Q: What does a collision-limit estimate on CCSD(T)//PBE0-D3(BJ) with Lindemann falloff give for the gas-phase reaction SiBr4 → SiBr3 + Br (remark: not checked against measurements)?
A: The log k upper limit (base 10, k in s⁻¹) at 300 °C and 100 Pa N₂ is -17.0.

Q: What does transition-state theory on ωB97M-V//PBE0-D3(BJ) with Lindemann falloff give for the gas-phase reaction Al(CH3CH(CH2)CH3)2(CH2CHCH2) → AlH(CH3CH(CH2)CH3)(CH2CHCH2) + CH3C(CH2)CH3 (remark: this method missed its lab check on main-group rates; a bond opens before this saddle, over an unknown barrier)?
A: The log k upper limit (base 10, k in s⁻¹) at 300 °C and 100 Pa N₂ is 2.7.

Q: What does a collision-limit estimate on ωB97M(2)//PBE0-D3(BJ) with Lindemann falloff give for the gas-phase reaction vtms → Si(CH3)3 + CH2CH (vtms: vinyltrimethylsilane, SiC5H12) (remark: not checked against measurements)?
A: The log k upper limit (base 10, k in s⁻¹) at 300 °C and 100 Pa N₂ is -19.6.

Q: What does a collision-limit estimate on ωB97M-V//PBE0-D3(BJ) with Lindemann falloff give for the gas-phase reaction Ru(C6H6)(chd) → Ru(C6H6) + chd (chd: 1,3-cyclohexadiene) (remark: not checked against measurements; unsure, as CCSD(T) disagrees; the products need a change of spin)?
A: The log k upper limit (base 10, k in s⁻¹) at 300 °C and 100 Pa N₂ is -9.9.

Task: estimate the a collision-limit estimate on ωB97M-V//PBE0-D3(BJ) with Lindemann falloff result for the gas-phase reaction SiBr2(CH3)2 → SiBr2CH3 + CH3 (remark: not checked against measurements).
Answer: log k upper limit (base 10, k in s⁻¹) at 300 °C and 100 Pa N₂ -16.6

Q: What does a collision-limit estimate on CCSD(T)//PBE0-D3(BJ) with Lindemann falloff give for the gas-phase reaction Mo(CH2CHCH2)Cp(CO)2 → Mo(CH2CHCH2)Cp(CO) + CO (remark: not checked against measurements; a ground state's spin is unsure)?
A: The log k upper limit (base 10, k in s⁻¹) at 300 °C and 100 Pa N₂ is 0.4.

Task: estimate the a collision-limit estimate on r2SCAN-D4//PBE0-D3(BJ) with Lindemann falloff result for the gas-phase reaction Ir(CH2CHCHCH2)Cp → IrCp + CH2CHCHCH2 (remark: not checked against measurements; the products need a change of spin).
Answer: log k upper limit (base 10, k in s⁻¹) at 300 °C and 100 Pa N₂ -20.2

Task: estimate the a collision-limit estimate on CCSD(T)//PBE0-D3(BJ) with Lindemann falloff result for the gas-phase reaction Hhfac → CF3C(OH)CHCO + CF3 (Hhfac: hexafluoroacetylacetone (enol), hfac: hexafluoroacetylacetonate) (remark: not checked against measurements).
Answer: log k upper limit (base 10, k in s⁻¹) at 300 °C and 100 Pa N₂ -13.8

Q: What does a collision-limit estimate on ωB97M-V//PBE0-D3(BJ) with Lindemann falloff give for the gas-phase reaction Al(CH3CH(CH3)O)(CH3)2 → Al(CH3CHO)(CH3)2 + CH3 (remark: not checked against measurements)?
A: The log k upper limit (base 10, k in s⁻¹) at 300 °C and 100 Pa N₂ is -12.8.

Q: What does a collision-limit estimate on ωB97M(2)//PBE0-D3(BJ) with Lindemann falloff give for the gas-phase reaction ZrCl4 → ZrCl3 + Cl (remark: not checked against measurements)?
A: The log k upper limit (base 10, k in s⁻¹) at 300 °C and 100 Pa N₂ is -26.0.

Task: estimate the a collision-limit estimate on ωB97M-V//PBE0-D3(BJ) with Lindemann falloff result for the gas-phase reaction AlH2(acac) → AlH2 + acac (acac: acetylacetonate) (remark: not checked against measurements).
Answer: log k upper limit (base 10, k in s⁻¹) at 300 °C and 100 Pa N₂ -32.5

Q: What does a collision-limit estimate on ωB97M(2)//PBE0-D3(BJ) with Lindemann falloff give for the gas-phase reaction Ru(tmm)(CO)3 → Ru(tmm)(CO)2 + CO (tmm: trimethylenemethane) (remark: not checked against measurements)?
A: The log k upper limit (base 10, k in s⁻¹) at 300 °C and 100 Pa N₂ is 1.1.